Simulation summary

PBE+rVV10L run on TiNbRu₂ (P4/mmm, no. 123), Ag_Ti center, 25% Ag-doped, under +1% (001) epitaxial strain (remark: doubtful) finished: density of states within about 0.4 eV of the Fermi level = 0.495 states/eV per atom
DFT-PBE run on HfNbCN (R3m, no. 160) finished: density of states within about 0.4 eV of the Fermi level = 0.310 states/eV per atom
PBE+D3(BJ) run on W3MoS4Te4 (Pm), Br substituting for S (site 2 of 4), 1 in 8 finished: density of states within about 0.4 eV of the Fermi level = 0.319 states/eV per atom
DFT-PBE run on Li2La2In11Ga (Fmm2) finished: density of states within about 0.4 eV of the Fermi level = 0.443 states/eV per atom
optB88-vdW run on TaMoS₂Se₂ (P3m1, no. 156), Mo_Ta⁰ center, biaxially strained by -1.5% in the (0001) plane, cell of 24 atoms finished: density of states within about 0.4 eV of the Fermi level = 0.311 states/eV per atom
DFT-PBE run on RuAu4 (R-3m), Pt substituting for Ru, under +1.5% of biaxial strain in the (0001) plane ({111} on the underlying cubic axes), 25% Pt finished: density of states within about 0.4 eV of the Fermi level = 0.674 states/eV per atom, spin polarisation near the Fermi level = -9.42 %, net spin moment of the cell = 2.953 μB, largest spin moment on one atom = 0.865 μB
DFT-PBE run on CoNi3Si4 (Pm) finished: density of states within about 0.4 eV of the Fermi level = 0.286 states/eV per atom
SCAN run on nisbite (NiSb₂), V_Sb⁰ center, cell size N_atoms = 24 finished: density of states within about 0.4 eV of the Fermi level = 0.459 states/eV per atom
DFT-PBE run on Ta₂NbN₃ (P6̄, no. 174) (remark: doubtful) finished: density of states within about 0.4 eV of the Fermi level = 0.117 states/eV per atom
DFT (LDA) run on SnGe2Si5 (P3m1) finished: density of states within about 0.4 eV of the Fermi level = 0.107 states/eV per atom
DFT-r2SCAN run on NiZnSe₂ (R3̄m, no. 166), Ga_Zn center, in-plane biaxial strain of -1.6%, (0001) orientation (pseudocubic {111}), 1-in-7 substitution finished: density of states within about 0.4 eV of the Fermi level = 0.605 states/eV per atom
PBE+D3 run on MgCuAl2 (Cmcm) finished: density of states within about 0.4 eV of the Fermi level = 0.259 states/eV per atom
DFT-PBE run on Fe₂Pt₃PdNi₂ (Cmmm, no. 65), Co_Fe center, dopant: Co, 25% finished: density of states within about 0.4 eV of the Fermi level = 1.045 states/eV per atom, spin polarisation near the Fermi level = -54.41 %, net spin moment of the cell = 17.69 μB, largest spin moment on one atom = 3.199 μB
DFT-r2SCAN run on Si2GeSn (P3m1), Mg substituting for Sn, 11.1% Mg finished: density of states within about 0.4 eV of the Fermi level = 0.114 states/eV per atom
DFT (LDA) run on PtBiTe (P2₁3, no. 198), Se_Te center, substituted fraction x = 1/8 finished: density of states within about 0.4 eV of the Fermi level = 0.450 states/eV per atom
DFT-PBE run on Ti2PBr (P-6m2), under +2% of biaxial strain in the (0001) plane (on the ordered crystal's own axes) finished: density of states within about 0.4 eV of the Fermi level = 0.903 states/eV per atom